We ran HSE06 hybrid DFT on the (100) surface of orthorhombic Pt₃Si (film thickness 5.5 Å) and found that its N(E) within ~0.2 eV of EF is 0.478 states/eV per atom.
We ran r2SCAN meta-GGA on the (101) surface of Ruddlesden-Popper Sr₃Fe₂O₆ in I4/mmm (film thickness 7.5 Å) (remark: not the ground state) and found that its γ_surf is 0.86 J m-2.
We ran HSEsol on the (11-20) surface of LaNiGa in P6₃/mmc (film thickness 6.4 Å) (remark: doubtful: it includes the strain energy of another functional's geometry) and found that its γ_surf is 1.32 J m-2.
We ran r2SCAN meta-GGA on Ru₄Ir₅ in I4/mmm and found that its lattice parameter a is 8.095 Å and its cell parameter along the c axis is 3.815 Å.
When Fe₂Pd₆Au in Fmmm is calculated with r2SCAN meta-GGA, the formation energy from the elements is -0.14 eV per atom.
We ran HSE06 hybrid DFT on Al₂Te₅ in I4/m and found that its calculated density is 5.024 g/cc, its nearest-neighbor distance averaged over all atoms is 2.695 Å, its lattice parameter a is 8.145 Å, its cell parameter along the c axis is 6.895 Å and its average distance from Al to its 4 nearest neighbors is 2.642 Å.
When ordered Zr₀.₂₅Ti₀.₇₅FeH in Fmm2 is calculated with PET-OMat-S (machine-learned potential), the incompressibility is 155 GPa.
We ran r2SCAN meta-GGA on a neutral F interstitial in Mg2HgZnS4 in P3m1 (32-atom cell) and found that its maximum atomic displacement in the host lattice is 0.307 Å.